Computed values

- Ni3Bi2Te2 in C2/m, (001) surface, 11.5 Å film: r2SCAN+rVV10 calculated bandgap 0.00 eV
- Sr3Al2Si2 in C2/m, Cd substituting for Al, 1 in 10: SevenNet-0 (machine-learned potential) substitutional energy 0.13 eV